[AM05] cubic ordered Hf₀.₅Ti₀.₅Al₂ (F4̄3m, no. 216), neutral Ti vacancy, supercell of 48 atoms: density of states within about 0.4 eV of the Fermi energy = 0.432 states/eV per atom
[r²SCAN] monoclinic Sr₂FePbO₆ (P2₁/c, no. 14), neutral Fe-on-Pb antisite, supercell of 40 atoms (remark: not the ground state): density of states within about 0.4 eV of the Fermi energy = 0.082 states/eV per atom, total magnetic moment per cell = 20 Bohr magnetons, highest spin magnetic moment among all atomic sites = 3.528 Bohr magnetons
[r²SCAN+rVV10] hexagonal Ru₇Ir₃ (P6̄m2, no. 187): density of states within about 0.4 eV of the Fermi energy = 0.840 states/eV per atom
[GGA-PBEsol] trigonal Ba₃Sr₃AgZn₂ (P31m, no. 157), neutral Sr vacancy, supercell of 27 atoms: density of states within about 0.4 eV of the Fermi energy = 1.205 states/eV per atom
[optB88-vdW] triclinic Sn₄Si₄C₅Ge₃ (P1, no. 1), neutral Si vacancy (site 1 of 4), supercell of 32 atoms: density of states within about 0.4 eV of the Fermi energy = 0.154 states/eV per atom
[GGA-PBEsol] trigonal AgCu₈In₃ (P3m1, no. 156), Ge at the In position (next to 3 Ag, 12 Cu and 1 In), 1 out of 9: density of states within about 0.4 eV of the Fermi energy = 0.311 states/eV per atom
[GGA-PBEsol] CuAl2-type Ta2Ni (I4/mcm), Bi substituting for Ta, 1 in 16: density of states within about 0.4 eV of the Fermi energy = 0.877 states/eV per atom
[r²SCAN] Sc3ZrO (Cm), neutral O vacancy (next to 6 Sc), 30-atom cell: density of states within about 0.4 eV of the Fermi energy = 1.068 states/eV per atom
[r²SCAN+SOC] NbW2Mo5 (I4/mmm), neutral Mo-on-W antisite, 32-atom cell: density of states within about 0.4 eV of the Fermi energy = 0.469 states/eV per atom
[r²SCAN+SOC] tetragonal CaLa₂CBi (P4/mmm, no. 123), neutral C vacancy, supercell of 30 atoms: density of states within about 0.4 eV of the Fermi energy = 0.650 states/eV per atom
[DFT-LDA] tetragonal ditantalum boride (I4/mcm, no. 140): density of states within about 0.4 eV of the Fermi energy = 0.449 states/eV per atom
[mBEEF] CrAg8 (I4/mmm), neutral Ag vacancy (next to 10 Ag and 2 Cr), 27-atom cell: density of states within about 0.4 eV of the Fermi energy = 0.280 states/eV per atom, total magnetic moment per cell = 14.07 Bohr magnetons, highest spin magnetic moment among all atomic sites = 4.141 Bohr magnetons
[GGA-PBEsol] tetragonal Mg₄La₅Ag (P4/mmm, no. 123), neutral Mg-on-Ag antisite, supercell of 40 atoms: density of states within about 0.4 eV of the Fermi energy = 1.018 states/eV per atom
[HSEsol] cubic Mo₃Ru (Pm3̄n, no. 223), neutral Mo-on-Ru antisite, supercell of 32 atoms: density of states within about 0.4 eV of the Fermi energy = 0.808 states/eV per atom
[GGA-PBEsol] monoclinic Hf₄SiC₂ (P2₁/m, no. 11), Ge at the C position, 1 out of 8: density of states within about 0.4 eV of the Fermi energy = 0.416 states/eV per atom
[r²SCAN] tetragonal ScCuGa₂ (P4/mmm, no. 123), Lu at the Sc position, 1 out of 8: density of states within about 0.4 eV of the Fermi energy = 0.460 states/eV per atom
[r²SCAN+rVV10] trigonal Hf₆PdAs₂ (P31m, no. 157), neutral As vacancy, supercell of 27 atoms: density of states within about 0.4 eV of the Fermi energy = 0.708 states/eV per atom
[HSE] rhombohedral MgCo₄Ga₃ (R3̄m, no. 166): density of states within about 0.4 eV of the Fermi energy = 0.199 states/eV per atom
[r²SCAN+rVV10] cubic perovskite strontium ferrate(IV), Ge at the Fe position, 12.5% Ge doping: density of states within about 0.4 eV of the Fermi energy = 0.134 states/eV per atom, spin polarization P close to the Fermi level = 35.55 %, total magnetic moment per cell = 27.67 Bohr magnetons, highest spin magnetic moment among all atomic sites = 3.480 Bohr magnetons
[v2-sregTM] trigonal TaMo₃S₇Se (P3m1, no. 156), P at the S position (site 3 of 7), 1 out of 28: density of states within about 0.4 eV of the Fermi energy = 0.186 states/eV per atom
[r²SCAN+SOC] L12 Pt₃In (Pm3̄m, no. 221), Cu at the In position, 1 out of 8: density of states within about 0.4 eV of the Fermi energy = 0.736 states/eV per atom
[DFT-LDA] tetragonal TiCuGeSi (P4/nmm, no. 129), neutral Si vacancy, supercell of 32 atoms: density of states within about 0.4 eV of the Fermi energy = 0.490 states/eV per atom
[GGA-PBEsol] monoclinic Ta₄Nb₄Cr₁₂CoNi₃ (C2/m, no. 12): density of states within about 0.4 eV of the Fermi energy = 1.226 states/eV per atom, mixing enthalpy with respect to P2/m TaNbCr₃Co and P2/m TaNbCr₃Ni = -0.384 meV atom⁻¹
[DFT-LDA] tetragonal TaMoIr₂ (P4/mmm, no. 123), neutral Ta vacancy, supercell of 32 atoms: density of states within about 0.4 eV of the Fermi energy = 0.879 states/eV per atom